First-principles data

Within DFT (r2SCAN), BiCa$_2$Tl$_5$ (space group I4/mmm) is found to have a spectral width of the hyperbolic region of 0.00 eV, a C* value in CIELAB colour space of 6, a CIE 1976 lightness (L*) of 90, a CIE a* of -1, a b* color value (+ yellow, − blue) of 6 and a minimum plasma frequency over polarization directions of 4.90 eV.
AlCaZn$_4$ (space group Cmmm) was studied in DFT (r2SCAN), where its spectral width of the hyperbolic region equals 0.00 eV, its C* value in CIELAB colour space equals 1, its CIE 1976 lightness (L*) equals 86, its CIE a* equals -1, its b* color value (+ yellow, − blue) equals -1 and its minimum plasma frequency over polarization directions equals 5.71 eV.
Within DFT (r2SCAN), Ba$_2$O$_6$PbTl (space group R$\bar{3}$) is found to have a spectral width of the hyperbolic region of 0.00 eV, a C* value in CIELAB colour space of 11, a CIE 1976 lightness (L*) of 42, a CIE a* of 9, a b* color value (+ yellow, − blue) of 6 and a minimum plasma frequency over polarization directions of 2.52 eV.
Within r2SCAN+rVV10, niobium diantimonide (space group C2/m) is found to have a spectral width of the hyperbolic region of 0.00 eV, a C* value in CIELAB colour space of 3, a CIE 1976 lightness (L*) of 75, a CIE a* of 1, a b* color value (+ yellow, − blue) of -3 and a solar absorption efficiency of a flat surface of 51 %.